| formula | case | theory | remark | As–Se distance for the scissile bond (attacked to departing atom) [Å] | distance of the molecule's chlorine atom from the attacked arsenic atom [Å] | separation between the incoming molecule's Cl and the transferred H [Å] | distance d(Se–H) between the leaving and transferred atoms [Å] |
|---|---|---|---|---|---|---|---|
| a-As2Se3 | reaction As-Se + HCl → As-Cl + H-Se of one molecule with one As-Se bond, at one 2.43 Å bond picked for a low transition state and for a low product, with the attacked As bonded to 3 Se, and the leaving Se to 2 As at an angle of 88° to the bond, in the product | r2SCAN+rVV10 | a learned potential made the glass | 4.31 | 2.32 | 2.34 | 1.48 |